{"compound": "Cd4MgO6Zn", "space_group": "No. 8", "method": "DFT (PBEsol)", "energy of mixing from MgZn5O6 and MgCd5O6 in the P31m structure [meV/atom]": -4.145}